Calculations on rhombohedral sodium lutetium oxide NaLuO<sub>2</sub> in R-3m with DFT-r2SCAN yield a net spin moment of 0.0 Bohr magnetons per atom.

Calculations on monoclinic scandium gallium vanadium oxide Sc<sub>2</sub>GaV<sub>2</sub>O<sub>8</sub> in C2/m with DFT-r2SCAN (remark: the magnetic order is undecided) yield a net spin moment of 0.2 Bohr magnetons per atom.

Calculations on Sc2Hg3In3 in Pmmm with DFT-r2SCAN yield a net spin moment of 0.0 Bohr magnetons per atom.

With DFT-r2SCAN, we obtain for orthorhombic samarium aluminum sulfide Sm<sub>3</sub>AlS<sub>6</sub> in Cmc2<sub>1</sub> (remark: 4f moments left out) a net spin moment of 0.0 Bohr magnetons per atom.

Calculations on orthorhombic lanthanum tantalum oxide LaTaO<sub>4</sub> in Pbcm with r2SCAN+rVV10 yield a net spin moment of 0.0 Bohr magnetons per atom.

Calculations on trigonal bismuth magnesium oxide Bi<sub>2</sub>Mg<sub>4</sub>O<sub>9</sub> in P-3c1 with DFT-r2SCAN yield a net spin moment of 0.0 Bohr magnetons per atom.

With DFT-HSE06, we obtain for orthorhombic BaLaNaO<sub>6</sub>W in Pnnn a net spin moment of 0.0 Bohr magnetons per atom.

With DFT-r2SCAN, we obtain for orthorhombic barium lanthanum niobium oxide BaLaNb<sub>2</sub>O<sub>6</sub> in Cmmm (remark: the magnetic order is undecided) a net spin moment of 0.0 Bohr magnetons per atom.

With r2SCAN+rVV10, we obtain for ZnAlPSe in R3m a net spin moment of 0.0 Bohr magnetons per atom.

Calculations on cubic Y-Zr-Fe compound YZrFe<sub>4</sub> in F-43m with DFT-r2SCAN yield a net spin moment of 1.2 Bohr magnetons per atom.

Calculations on LiMgBN2 in I-4m2 with DFT-r2SCAN yield a net spin moment of 0.0 Bohr magnetons per atom.

With DFT-r2SCAN, we obtain for ErVO4 in I41/amd (remark: 4f moments left out) a net spin moment of 0.0 Bohr magnetons per atom.

With rev-vdW-DF2, we obtain for orthorhombic holmium aluminum germanide HoAlGe in Cmcm (remark: 4f moments left out) a net spin moment of 0.0 Bohr magnetons per atom.

With DFT-HSE06, we obtain for K2PdAs2 in Cmcm a net spin moment of 0.0 Bohr magnetons per atom.

Calculations on tetragonal Er-Cu-Pb compound Er<sub>2</sub>Cu<sub>2</sub>Pb in P4/mbm with DFT-r2SCAN (remark: 4f moments left out) yield a net spin moment of 0.0 Bohr magnetons per atom.

Calculations on tetragonal magnesium mercury fluoride Mg<sub>2</sub>HgF<sub>6</sub> in P4<sub>2</sub>/mnm with DFT-r2SCAN yield a net spin moment of 0.0 Bohr magnetons per atom.

Calculations on monoclinic CdCu<sub>2</sub>GeSSe<sub>3</sub> in Cm with DFT-HSE06 yield a net spin moment of 0.0 Bohr magnetons per atom.

Calculations on orthorhombic tantalum niobium carbide Ta<sub>2</sub>NbC<sub>3</sub> in Immm with DFT-r2SCAN yield a net spin moment of 0.0 Bohr magnetons per atom.

Calculations on tetragonal Ru-Ir compound Ru<sub>5</sub>Ir<sub>4</sub> in I4/mmm with DFT-r2SCAN yield a net spin moment of 0.0 Bohr magnetons per atom.

Calculations on InSnTe in R-3m with r2SCAN+rVV10 yield a net spin moment of 0.0 Bohr magnetons per atom.

Calculations on monoclinic Zr-Cu compound ZrCu in Cm with DFT-r2SCAN (remark: the magnetic order is undecided) yield a net spin moment of 0.1 Bohr magnetons per atom.

With r2SCAN+rVV10, we obtain for trigonal AuGeTe in P3m1 a net spin moment of 0.0 Bohr magnetons per atom.

With DFT-r2SCAN, we obtain for trigonal O<sub>8</sub>Si<sub>3</sub>Sn in P3<sub>2</sub>21 a net spin moment of 0.0 Bohr magnetons per atom.

With DFT-r2SCAN, we obtain for rhombohedral La-Pd-Ag compound La<sub>2</sub>Pd<sub>15</sub>Ag<sub>2</sub> in R-3m a net spin moment of 0.0 Bohr magnetons per atom.